| formula | system | functional | remark | smallest Mg-Mg separation within the cluster [Å] | minimum distance to surface Si atoms [Å] | μ_spin(cluster), Hirshfeld [Bohr magnetons] | cluster–substrate binding energy excluding the relaxation of the detached cluster (positive = bound) [eV] |
|---|---|---|---|---|---|---|---|
| cluster of 6 magnesium atoms on the bare (001) face of C54 TiSi2 | lowest heaped or upright form | r2SCAN+rVV10 | the thin slab distorts; the surface is metastable, as it has a lower form | 2.90 | 2.59 | 0.4 | 7.39 |